DFT results

rhombohedral LiNbO3 in R3c, [0001]–[1-100] shear strain: +1.2% | HISS | calculated electronic band gap 5.81 eV; vs measured: unstrained LiNbO3 (R3c): band gap 4.0 eV (approximate)
orthorhombic CaMg3O4 in Cmmm | PBEsol | formation energy from the elements -2.80 eV/atom
Pt5Cd in C2/m | r2SCAN+SOC | calculated electronic band gap 0.00 eV
tetragonal ScRhAu2 in P4/mmm, uniaxial strain ∥ [110]: +1.5% | HSE06 | minimum optical phonon frequency ω_min at the Γ point (imaginary modes negative) 94.35 cm⁻¹